## B2 TiRu, (110) face, 6.5 Å film
r2SCAN results
density of states N(E) averaged over approximately EF ± 0.2 eV: 0.656 states/eV per atom

## barium titanate (BaTiO3) (space group C2221), neutral titanium-on-barium antisite defect (Ti(Ba)) (site 1 of 2), 30-atom cell
PBE results
average nearest-neighbor outward relaxation at the defect site: -0.085 angstrom
maximum host-atom displacement: 1.110 angstrom

## Ca2PbO4 (space group Pbam)
PBE results
⟨ε∞⟩: 4.737
long-wavelength index of refraction (isotropic average): 2.176

## GeSi3 (space group P3m1)
r2SCAN results
calculated largest eigenvalue gap in the neighborhood of the Fermi level: 0.838 eV
calculated E_gap (HOMO-LUMO): 0.838 eV